compound & case & functional & remark & result \\
\hline
Si0.5Ge0.5(100)-(2×1), initially with one H on each dimer atom, in which 1.6 H per nm² have been swapped for I & 1.23 nm² cell & r²SCAN+rVV10 & one random arrangement of the alloy & avg. Bader partial charge prior to modification, surface Ge binding 1 added I 0.19 e; mean net atomic charge (Bader) after modification, surface Ge with 1 added I neighbors 0.11 e; mean length of the intact back bonds to Ge, Si before the modification (surface Ge bonded to 1 I of the added atoms) 2.439 Å; mean length of the intact back bonds to Ge, Si after the modification (surface Ge bonded to 1 I of the added atoms) 2.443 Å \\
one Ir atom on a perfect GaS monolayer without a substrate & at its deepest site & r²SCAN+rVV10 & - & distance from the sheet's mid-plane 0.42 Å; electrons lost by Ir according to Bader charge analysis -1.13 e; μ_Ir (Hirshfeld) 0.37 μ_B; spin moment of the whole cell (N↑ − N↓) 1 μ_B; r_min(Ir–Ga) 2.41 Å; r_min(Ir–S) 2.58 Å \\
transfer of one hydrogen atom from adsorbed C2H6 to the Mo/N-terminated β-Mo2N(001) surface to leave adsorbed C2H5 & - & optB88-vdW//rev-vdW-DF2 & the same calculation in rev-vdW-DF2 missed its lab check & intrinsic activation energy of the surface step, from the adsorbed reactant 0.76 eV; apparent activation barrier, referenced to the gas-phase reactant 0.38 eV \\
the reaction CH3C(CH2)CH3* → CH3C(CH2)CH2* + H* on Ru(0001) & - & r²SCAN+rVV10//rev-vdW-DF2 & not checked against measurements & ΔE_rxn (species adsorbed separately) -0.55 eV \\